rutile-structured SnO2(110) after surface fluorination to 9.3 F/nm², ligand transfer F* + Sn(acac)2 → acac* + SnF(acac), which hands acac to a top Sn atom (originally bonded to 5 O and 1 F), 1.29 nm² surface cell by r2SCAN+rVV10 (remark: sensitive to the slab's thickness) => d(O–Sn) of the new bond in the product 2.02 Å